crystal & symmetry & case & method & mean nearest-neighbour distance [Å] & vertical distance between the film's topmost and bottommost nuclei [Å] & minimum atomic pair distance r_min [Å] \\
\hline
(010)-oriented MgO2Zn surface & Pmc21, #26 & 16.8 Å film & PBEsol & 1.944 & 14.95 & 1.888 \\
(101)-oriented Cu2S2Tl surface & I4/mmm, #139 & 3.6 Å film & PBEsol & 2.348 & 2.320 & 2.165 \\